Calculated properties

formula & case & theory & remark & result \\
\hline
gaseous SiH(OMe)3 & name: trimethoxysilane & binary-encounter-Bethe (BEB) theory on G0W0 levels//ωB97X-D3(BJ) & this method missed its lab check & maximum total electron-impact ionization cross section 17.2 Å² \\
the reaction PF3* → PF2* + F* on Co/Si-terminated CoSi2(110) & - & harmonic transition-state theory on r2SCAN+rVV10//rev-vdW-DF2 & the same calculation in rev-vdW-DF2 missed its lab check on barriers & log10(k$_{1}$/s⁻¹), forward step, T = 200 °C 3.0; log10(k$_{1}$/s⁻¹), forward step, T = 300 °C 4.7; log10(k$_{1}$/s⁻¹), forward step, T = 400 °C 5.9; log10 k$_{b}$ (s⁻¹ per site, unit coverages) at 300 °C 4.6; log10 of the probability of reaction per surface impingement from the gas at 300 °C 0.0 \\